formula  case  method  remark  result
La⁺ + NH2⁻ ion-pair channel in electron collisions with gas-phase La(NH2)  -  CCSD(T)//ωB97X-D3(BJ)  not checked against measurements; an atom's spin-orbit lowering may be too small  thermochemical threshold energy at 0 K 9.03 eV
an O vacancy near the interface of SiO2 on Si0.75Ge0.25(110) strained to Si  5.5 Å into the amorphous SiO2 from interface 2, at a site bonded to 2 Si, Fermi level at the VBM of Si0.75Ge0.25, against O2 molecules  HSE06 hybrid DFT  one site in one model; not checked against measurements  formation energy (charge +1) 7.71 eV; formation energy (charge 0) 6.03 eV
a-InGaO (In:Ga = 2:1)  O atom (bonded to 4 In at 2.08 to 2.32 Å), defect-free, melt-quenched sample 2  HSE06 on r2SCAN geometries  such values missed their lab check; a learned potential made the glass  quadrupole coupling C_Q of ¹⁷O -2.30 MHz
bare GaN(10-10)  C atom (in C2H5O; bonded to 2 H, O and C) of reacted EtOH (split into C2H5O (on Ga) and H (on N)), coverage 1.01 per nm²  r2SCAN+rVV10  other products may be lower  bond length C-H 1.10 Å; bond length C-O 1.41 Å; bond length C-C 1.53 Å; height above the adsorbate-free surface's top heavy atom 2.6 Å
adsorbed MoO2(HBr)NBr on β-phase Mo2N(001) with a mixed Mo–N termination  -  optB88-vdW//rev-vdW-DF2  the same calculation in rev-vdW-DF2 missed its lab check  formation energy (against Mo(s), HBr(g), NH3(g), H2O(g) and H2(g)) -4.66 eV
the reaction Mo((CH3)3CN)2(N(CH3)2)2(g) + 2 SiH3CH3(g) → MoSi2(s) + 2 CH3C(CH2)CH3(g) + 2 CH3NCH2(g) + 2 HCN(g) + 7 H2(g)  -  ωB97M(2) with measured sublimation enthalpies and rev-vdW-DF2's formation energy of the solid  the same calculation in ωB97M-V missed its lab check  reaction enthalpy at 298 K 4.82 eV
gaseous FeO(OH)  name: hydroxooxoiron  ωB97X-D3(BJ)  a ground state's spin is unsure  harmonic wavenumber (mode 1 of 6 in ascending order) 35 cm-1; harmonic wavenumber (mode 2 of 6 in ascending order) 48 cm-1; harmonic wavenumber (mode 3 of 6 in ascending order) 429 cm-1; harmonic wavenumber (mode 4 of 6 in ascending order) 686 cm-1; harmonic wavenumber (mode 5 of 6 in ascending order) 934 cm-1; harmonic wavenumber (mode 6 of 6 in ascending order) 3979 cm-1
SiH2Cl2 on Ru(0001) with one hcp-hollow O per four surface Ru atoms in a (2×2) arrangement  adsorbed as the whole molecule, 0.99 per square nanometre  r2SCAN+rVV10  at best metastable, as a reacted form is lower in r2SCAN+rVV10  shortest bond from adsorbate Cl to surface Ru 2.56 Å; largest change in Si-Cl bond length on adsorption 0.064 Å; largest change in Si-H bond length on adsorption -0.004 Å
the reaction CH3NCH* → CH3N* + CH* on Si-terminated NbSi2(10-12)  -  RPBE//rev-vdW-DF2  not checked against measurements  reaction energy (each species adsorbed separately) -0.94 eV
H-Si(111) surface with each top Si atom singly terminated  etch step (*Si)GeH2Cl + HF(g) → *SiH + GeH2ClF(g) (HF breaking the last Ge-Si back bond), 1.15 nm² slab model  rev-vdW-DF2//r2SCAN+rVV10  r2SCAN+rVV10 missed its lab check on barriers  activation barrier (from the adsorbed state) 1.94 eV; transition-state energy (relative to the separated reactants) 1.65 eV; reverse barrier (from the adsorbed products) 1.80 eV
a-Si3N4 slab terminated by NH2 (4.3 nm⁻²) and NH (4.3 nm⁻²)  reaction N-H* + Ru(dmpd)2 → N-Ru(dmpd)* + Hdmpd (Ru(dmpd)2 = bis(2,4-dimethylpentadienyl)ruthenium) at a full inhibitor layer of acetic acid (bound by AcOH + NH2* → C2H3O2* + NH3; 4.3 per nm²), 1.16 nm² slab cell, gas phase at 10 Pa  transition-state theory on HSE06-D3(BJ)//r2SCAN+rVV10  not checked against measurements; a higher saddle may lie on the way; a spectator ligand has slipped on or left its metal; its edge-sharing tetrahedra may be unusually reactive; one patch of a glass that a learned potential made; the slab has a lower form; with estimated vibrations  Arrhenius activation energy of the reaction from the adsorbed state (250 °C) 3.55 eV; log10 of the rate constant of the reaction from the adsorbed state in s⁻¹ (250 °C) -21.3; log10 of the reverse rate constant in s⁻¹ (250 °C) 8.9; log10 of the reaction probability per collision (250 °C) -33.9
a-InGaZnO4 at a low density of 5.53 g/cm³  In atom (bonded to 5 O; 3.70 Å from the defect) at interstitial H (charge -1; as H on metal; nearest metals Zn at 1.6 Å, Zn at 1.7 Å, Zn at 2.9 Å, Zn at 3.1 Å and In at 3.3 Å)  LAK on r2SCAN geometries  such values missed their lab check, which had only other elements; a learned potential made the glass; usually not the lowest form at this charge  quadrupole coupling C_Q of ¹¹⁵In 279 MHz